Simulation summary

Formula & System & Theory & Remark & Result \\
\hline
vacuum-separated ZrO$_2$ (100) slab containing 6 cation planes and constructed from the antipolar orthorhombic structure (space group Pbca) & indices for (a, b, c) = (10.1, 5.3, 5.1) Å, 4 H$_2$O(ads) per 27 Å² on each side & r²SCAN+rVV10 & not checked against measurements; some molecules are loosely bound and turn easily; sensitive to the arrangement of H; the k-mesh can miss a band edge & E$_{ea}$ relative to the bulk conduction-band edge (mean of both sides) 3.58 eV \\
M-phase (P21/c) HfO$_2$ (110) film with 8 layers of metal ions and vacuum on both sides & surface peroxide formed by adding 1 O to each face of the 38 Å² cell & r²SCAN+rVV10 & not checked against measurements; the k-mesh can miss a band edge & E$_{ea}$ relative to the bulk conduction-band edge (mean of both sides) 2.06 eV \\
free-standing (011) slab of polar orthorhombic (Pca21) Hf$_{0.5}$Zr$_{0.5}$O$_2$ with 8 cation layers & polar axis along c, alternating Hf/Zr layers, 1 OH⁻ added to the positive face and 1 H⁺ to the negative face per 1×2 cell (75 Å²) & one-shot HSE06 on r²SCAN+rVV10 orbitals and geometries & not checked against measurements; sensitive to the arrangement of H; the k-mesh can miss a band edge & depth of the bulk conduction band minimum below the vacuum level of the positive polar face 1.57 eV; electron affinity E$_{vac}$ − E$_C$ (bulk E$_C$, surface with negative bound polarization charge) 2.20 eV \\
freestanding rutile-type TiO$_2$ (P42/mnm) nanosheet with (101) faces and a thickness of 4 cation layers & nothing adsorbed on either face & one-shot HSE06 on r²SCAN+rVV10 orbitals and geometries & not checked against measurements; one-shot gaps come out too wide in this compound; the k-mesh can miss a band edge & E$_{ea}$ averaged over the two sides 3.59 eV; calculated band gap (counting any surface states) 4.14 eV \\
free-standing (100) film of 8 cation layers cut from body-centred tetragonal (P42/mnm) AlN & indices based on a 5.3 × 5.3 × 3.1 Å unit cell, bare surfaces & one-shot HSE06 on r²SCAN+rVV10 orbitals and geometries & not checked against measurements; the k-mesh can miss a band edge & E$_{ea}$ relative to the bulk conduction-band edge (mean of both sides) 1.58 eV \\
theta-Al$_2$O$_3$ (100) slab model (space group C2/m, 6 cation layers, no substrate) & indices based on a 11.8 × 2.9 × 5.6 Å unit cell, -2% in-plane biaxial strain, no adsorbates & r²SCAN+rVV10 & not checked against measurements; the k-mesh can miss a band edge & E$_{ea}$ relative to the bulk conduction-band edge (mean of both sides) 1.35 eV \\